Computed values

Al₂GeMgN₄ in No. 121; r2SCAN+rVV10; calculated band gap 3.95 eV
Ag₂BeS₄Sn in No. 121; HSE; calculated band gap 1.46 eV